Calculated properties

r2SCAN gives sodium yttrium oxide [R-3m] a calculated smallest valence-to-conduction band gap at the same k-point of 5.218 eV.

HSE06 predicts that Cd2 Hg2 S2 Se3 Zn1 [Cm] ((100) in-plane biaxial strain of +2%) has a V/N of 27.0 Å3/atom.